{"compound": "ordered Ca2Al1.5Ga0.5O5", "space_group": "Cm", "method": "GGA-PBEsol", "mixing energy relative to Ca2Ga2O5 and Ca2Al2O5 in the Ima2 structure [meV atom⁻¹]": -5.317}